r2SCAN+SOC predicts that Y2IrPdC [P4/mmm] has an electronic DOS in a window of about ±0.4 eV centered on the Fermi energy of 0.386 states/eV per atom.
HSE06+D3 predicts that a nanosheet of rhombohedral SrS<sub>2</sub>O<sub>6</sub> [R3] (N = 3 layers) (remark: doubtful: the cells may differ in a second way, such as a distortion that only some of them made, so their differences needn't come from the stated change) has a computed band gap E<sub>g</sub> of 7.16 eV.
DFT-PBEsol gives Y incorporated on the La sublattice (12-fold site) in orthorhombic La<sub>2</sub>Zn<sub>2</sub>Al<sub>3</sub> [Cmcm] (12.5% Y substitution) an electronic DOS in a window of about ±0.4 eV centered on the Fermi energy of 0.588 states/eV per atom.
SG4 predicts that monoclinic Zn<sub>2</sub>Al<sub>3</sub>InSi<sub>2</sub>N<sub>8</sub> [C2] has an energy of mixing ΔE<sub>mix</sub> (reference states: ZnAl<sub>2</sub>SiN<sub>4</sub> and ZnIn<sub>2</sub>SiN<sub>4</sub>, both in space group I-42m) of 13.96 meV per atom.
DFT (r2SCAN) predicts that Fe incorporated on the Ni sublattice (4-fold site) in orthorhombic Ca<sub>2</sub>CoNi<sub>3</sub>As<sub>4</sub> [C222] (1 out of 9) has a unit-cell edge length a of 5.814 Å, a length of lattice vector b of 5.793 Å, a unit-cell edge length c of 9.747 Å, an average nearest-neighbor distance at the 4-coordinate dopant site of 2.499 Å and a per-atom volume change ΔV/V<sub>0</sub> of 1.304 %.
DFT (r2SCAN) predicts that a rhombohedral RbTmO<sub>2</sub>(11-20) slab [R-3m] (3.4 Å thick film) has a total magnetic moment per atom of 0.50 μB per atom.
AM05 gives AuInCr4S8 [F-43m] a largest single-site spin moment (m<sub>max</sub>) of 3.064 Bohr magnetons.
PET-OMat-S (machine-learned potential) predicts that Mg2La3Cd [Amm2] has an elastic Debye temperature θ<sub>D</sub> of 170.4 K.